Computed values

Ba(OH)2 [Pnma], window: 3000 4000; DFT (r2SCAN); frequency of the most intense IR-active phonon from 3000 to 4000 cm⁻¹ 3598 cm-1; IR intensity of the strongest mode between 3000 and 4000 cm⁻¹ 485 km/mol per formula unit; integrated infrared intensity per unit volume over the 3000–4000 cm⁻¹ region 7.30 km/mol per Å³; ω_max(Γ) without LO-TO splitting 3777 cm-1